Computed values

amorphous In-Zn-O with In:Zn = 1:1, O atom (bonded to 1 In and 3 Zn at 1.92 to 2.16 Å), melt-quench model no. 1, without defects by r2SCAN with semicore states (remark: such values missed their lab check; a learned potential made the glass) -> ¹⁷O quadrupole coupling constant (C_Q) 2.36 MHz
full-Heusler SnNi2Lu, r2SCAN-optimized geometry by r2SCAN -> ballistic conductance per unit area across the (001) plane 0.532 ×10¹⁵ S/m², ballistic conductance per unit area across the (110) plane 0.585 ×10¹⁵ S/m², ballistic conductance per unit area across the (111) plane 0.609 ×10¹⁵ S/m²
12.5 cation% Ce-substituted m-phase HfO2 (P21/c) with sequential dopant filling of contiguous cation layers stacked along the a direction of the polar phase, fully relaxed Hf28Ce4O64 supercell by HSE06 on r2SCAN+rVV10 geometries (remark: not checked against measurements) -> top of the occupied states relative to that of the polar Pca2_1 phase, anion-aligned 0.03 eV, conduction band edge relative to that of the polar Pca21 phase, with levels aligned at the anions 0.03 eV
B- and P-doped silica glass with B:P:Si = 3:2:14 (simulated as Si28B6P4O75), reaction B-O + H2 → B-H + H-O of one molecule with one B-O bond, for cleavage of one typical 1.35 Å bond between the B under attack (bound to 3 O) and the departing O (bound to 1 B and 1 Si, bond angle 149°) by r2SCAN+rVV10 (remark: the glass is a bond-switching model) -> zero-point energy correction to the pre-reaction complex energy (relative to the free gas and the empty glass) 0.08 eV
an isolated pair of neutral N and S atoms, lowest electronic state found, head-on collision, by centre-of-mass energy by scalar-relativistic ωB97M-V (remark: not checked against measurements) -> r_min at 1 eV 1.163 angstrom, r_min at 3 eV 1.129 angstrom, r_min at 10 eV 1.047 angstrom, r_min at 30 eV 0.920 angstrom, r_min at 100 eV 0.731 angstrom, r_min at 300 eV 0.505 angstrom
amorphous HfO2 between TiN(001) electrodes with 5.2 more O per nm², Hf atom (bonded to 5 O at 1.88 to 2.15 Å; bonded to the added O; 3.4 Å into the amorphous HfO2 from the electrode's outer plane) at interstitial O (4.3 Å into the amorphous HfO2 from the electrode's outer plane) in a stack by PBEsol ΔSCF on r2SCAN geometries (remark: atoms' shifts narrowly missed their lab check; one small model of the interface; the stack has a lower, rebuilt form; includes a wider rearrangement of the stack; atoms move off their sites; the oxide's binding energies are probably too high) -> Hf 4f binding energy relative to gas-phase HfF4 (solid referenced to the Fermi level, gas to the vacuum level) -9.35 eV
bare Pt(111) slab, reaction Ru(tmm)(CO)3 → C7H5O3Ru* + H* (by C-H scission; Ru(tmm)(CO)3 = tricarbonyl(trimethylenemethane)ruthenium) at a full inhibitor layer of trimethoxy(propyl)silane (bound by Si(nPr)(OMe)3 → SiC6H15O3* + ½ H2; 1.8 per nm²), lateral cell area 1.67 nm², under 10 Pa of gas by transition-state theory on rev-vdW-DF2//r2SCAN+rVV10 (remark: not checked against measurements; an unconfirmed saddle; with estimated vibrations) -> log10 k_fwd (k_fwd in s⁻¹, adsorbed reactant) at 250 °C -3.2
clean 2×1-reconstructed Si(001) surface with one Sb impurity just beneath the reaction site, reaction Si2H6(g) → Si2H5* + H* (dissociative adsorption) at the two atoms of one dimer (bare Si and bare Si), A = 2.36 nm² per surface cell by transition-state theory on RPBE//r2SCAN+rVV10 (remark: r2SCAN+rVV10 missed its lab check on barriers; its electronic state is in doubt) -> lg(r/s⁻¹) per free surface site, gas → TS, 1 Torr, 400 °C -1.9, lg(r/s⁻¹) per free surface site, gas → TS, 1 Torr, 600 °C -1.1, lg(r/s⁻¹) per free surface site, gas → TS, 1 Torr, 800 °C -0.5, lg(r/s⁻¹) per free surface site, gas → TS, 1 Torr, 1000 °C -0.1
gas-phase dissociation InMe2(OH2) → InMe(OH2) + CH3 by B2GP-PLYP-D3(BJ)//ωB97X-D3(BJ) (remark: not checked against measurements) -> bond dissociation energy D_0 1.05 eV
titanium disilicide in Fddd, lanthanum diffusion via vacancies, Si-site substitutional–vacancy pair, vacancy also on the Si site, a shortest and c longest axis by PBEsol on r2SCAN geometries (remark: not checked against measurements; may not be converged with the cell's size) -> solute–vacancy binding energy (positive = attractive) 1.93 eV
free-standing Hf0.5Zr0.5O2 slab (parent phase: polar orthorhombic Pca21, orientation: (011), cation layers: 8), polar axis c, Hf and Zr in alternate planes, with 1 × (3 O replaced by 2 N) on each face per 37 Å² cell by one-shot HSE06 on r2SCAN+rVV10 orbitals and geometries (remark: not checked against measurements; the k-mesh can miss a band edge) -> depth of the bulk conduction band minimum below the vacuum level of the positive polar face 1.37 eV, bulk-based EA of the negatively polarized surface 1.95 eV
SiO2/relaxed Si0.25Ge0.75(001), Ge atom (bonded to 1 Si at 2.40 Å and 3 Ge at 2.44 to 2.45 Å; 9.0 Å into the Si0.25Ge0.75 from the interface) in a stack by r2SCAN ΔSCF on HSE06 geometries (remark: atoms' shifts narrowly missed their lab check; one small model of the interface; the alloy is an ordered stand-in) -> Ge 2p core-level shift with respect to the mean binding energy in the Si0.25Ge0.75 interior 0.00 eV
diamond cubic elemental silicon, gallium–boron defect pair (Ga_Si–B_Si), charge 0, C3v symmetry, local vibrational mode: the only one, 2-fold degenerate by PBEsol at r2SCAN's lattice (remark: the structure may be metastable in r2SCAN; the ground state's spin is unsure; the structure changed as it relaxed) -> harmonic wavenumber for a supercell of 64 lattice sites with single-k-point sampling 650 cm-1
MgAl2O4 spinel in Fd-3m, N on O's site by r2SCAN with HSE06 band edges (remark: this method missed its lab check on levels) -> zero-phonon line energy E_ZPL for capture of an electron by the defect with charge 0 4.29 eV, lattice relaxation energy for electron capture by the 0 charge state 1.32 eV, average phonon energy for electron capture in charge state 0 80 meV, lower limit of the Huang-Rhys parameter for electron capture at q = 0 16.6, classical electron capture barrier for charge state 0 1.67 eV, free-to-bound emission linewidth at 300 K (electron capture in charge state 0) 0.80 eV
amorphous WO3 with an OH density of 4.1 nm⁻², as a model of native W oxide, reaction HfCp2Me2 → Hf(C5H5)2Me* + Me* (HfCp2Me2 = bis(cyclopentadienyl)dimethylhafnium), lateral cell area 1.46 nm², under 10 Pa of gas by transition-state theory on HSE06-D3(BJ)//r2SCAN+rVV10 (remark: r2SCAN+rVV10 missed its lab check on sticking probabilities; one patch of a glass that a learned potential made; the product can fall back, so it assumes a further step that takes 1 s; with estimated vibrations) -> log10(net TOF / s⁻¹) at 150 °C, without competing reactions 2.4, log10(net TOF / s⁻¹) at 250 °C, without competing reactions -0.8, log10(net TOF / s⁻¹) at 350 °C, without competing reactions -3.1, log10(net TOF / s⁻¹) at 450 °C, without competing reactions -4.7
amorphous In2O3, In atom (bonded to 6 O at 2.08 to 2.37 Å), melt-quench model no. 2, without defects by LAK on r2SCAN geometries (remark: such values missed their lab check, which had only other elements; a learned potential made the glass) -> ¹¹⁵In quadrupole coupling C_Q (eQV_zz/h) -231 MHz